Simulation summary

| Formula | Space group | Theory | Calculated electronic band gap [eV] |
|---|---|---|---|
| IrNaTe₂ | R3̄m, #166 | DFT-HSE06 | 1.24 |